Calculated properties

## tetragonal MgTi2Sn (P4/mmm, #123), v_{Mg}[0] center, 32-atom supercell, elemental reference states
PET-OMat-S (machine-learned potential) results
defect formation energy: 1.32 eV

## Ti5MoCo4 (P4/mmm), neutral Ti vacancy (site 2 of 3), 40-atom cell, from the pure elements
DFT (PBEsol) results
defect formation energy: 2.77 eV

## monoclinic AgGeAsO5 (C2/c, #15), v_{Ge}[0] center, 32-atom supercell, elemental reference states
r2SCAN+D3(BJ)-ATM results
remark: doubtful: it includes the strain energy of another functional's geometry
defect formation energy: 8.15 eV

## triclinic ordered MoS0.25Se0.75Te (P1, #1), S_{Mo}[0] center (next to 2 S, 2 Se and 2 Te), 24-atom supercell, elemental reference states
DFT (LDA) results
remark: doubtful: it includes the strain energy of another functional's geometry
defect formation energy: 3.65 eV

## triclinic SrI4 (P-1, #2), I_{i}[0] center, 30-atom simulation cell, I-rich chemical potentials
SevenNet-l3i5 (machine-learned potential) results
defect formation energy: 0.34 eV

## SmCoSi$_{3}$ (Fmm2, No. 42), neutral Co on the Sm site, pure-element reservoirs, 30-atom supercell
DFT (PBEsol) results
defect formation energy: 4.01 eV

## Ti2Pt2Se5Te3 (P3m1), neutral Se vacancy (site 4 of 5), 36-atom cell, from the pure elements
rVV10 results
defect formation energy: 1.38 eV

## monoclinic K2CaSnO4 (P2/m, #10), v_{K}[0] center (site 1 of 2), 32-atom supercell, elemental reference states
PET-OMat-S+D3(BJ) (machine-learned potential) results
defect formation energy: 2.91 eV

## cubic Lu4Rh7Ge6 (Im-3m, #229), v_{Rh}[0] center (6-fold site), 34-atom supercell, elemental reference states
PET-MAD-S 1.6 (machine-learned potential) results
defect formation energy: 2.64 eV

## Ba4BiI5 (Immm), neutral Ba vacancy (7-fold site), 30-atom cell, from the pure elements
DFT (r2SCAN) results
defect formation energy: 4.43 eV

## Rh2Zn4GeSi (P-6m2), neutral Rh vacancy (next to 3 Ge and 8 Zn), 32-atom cell, from the pure elements
hybrid DFT (HSE06) results
remark: doubtful: it includes the strain energy of another functional's geometry
defect formation energy: 2.71 eV

## tetragonal K2Sc2As2O (I4/mmm, #139), v_{O}[0] center, 35-atom supercell, elemental reference states
DFT (LDA) results
remark: doubtful: it includes the strain energy of another functional's geometry
defect formation energy: 6.60 eV

## trigonal ordered Cd0.25Zn0.75S0.625Se0.375 (P3m1, #156), v_{S}[0] center (site 5 of 5), 48-atom supercell, elemental reference states
DFT (PBEsol) results
defect formation energy: 3.70 eV

## hexagonal ScCu3Ga2 (P63/mmc, #194), Ga_{i}[0] center, 36-atom supercell, elemental reference states
DFT (LDA) results
remark: doubtful: it includes the strain energy of another functional's geometry
defect formation energy: 0.63 eV

## monoclinic CsSiTe3 (Cc, #9), v_{Cs}[0] center (17-fold site), 40-atom supercell, elemental reference states
DFT (r2SCAN) results
defect formation energy: 3.32 eV

## YV4Cu3O12 (Im-3), neutral O vacancy, 40-atom cell, from the pure elements
DFT (PBEsol) results
defect formation energy: 4.33 eV

## monoclinic BaCO3 (P21/m, #11), v_{O}[0] center (site 1 of 2), 40-atom supercell, elemental reference states
r2SCAN+rVV10 results
defect formation energy: 4.96 eV

## trigonal ordered TaMoS3.5Te0.5 (P3m1, #156), v_{Mo}[0] center (site 1 of 2), 36-atom supercell, elemental reference states
SCAN+rVV10 results
remark: doubtful: it includes the strain energy of another functional's geometry
defect formation energy: 6.16 eV

## tetragonal Ru2NiCuAl2 (P4mm, #99), v_{Ru}[0] center (next to 8 Al, 1 Ni and 5 Ru), 24-atom supercell, elemental reference states
DFT (r2SCAN) results
defect formation energy: 1.36 eV

## monoclinic ordered Pb3CdSe0.5Te3.5 (Pm, #6), Te_{Pb}[0] center (site 5 of 6), 32-atom supercell, elemental reference states
r2SCAN+SOC results
remark: doubtful: it includes the strain energy of another functional's geometry
defect formation energy: 1.36 eV

## InAlI4 (P21/m), neutral In vacancy, 24-atom cell, from the pure elements
rVV10 results
defect formation energy: 1.63 eV

## monoclinic Ga3B5N4As4 (Cm, #8), Ga_{As}[0] center (site 3 of 4), 32-atom supercell, elemental reference states
DFT (r2SCAN) results
defect formation energy: 0.91 eV

## triclinic ordered In0.25Ga0.75P0.375As0.625 (P1, #1), In_{Ga}[0] center (site 3 of 6), 32-atom supercell, elemental reference states
r2SCAN+D3(BJ)+SOC results
remark: doubtful: it includes the strain energy of another functional's geometry
defect formation energy: 0.29 eV

## hexagonal Nb4VN5 (P-6m2, #187), Va_{N}[0] center (site 1 of 3), 40-atom supercell, elemental reference states
DFT (PBEsol) results
defect formation energy: 4.63 eV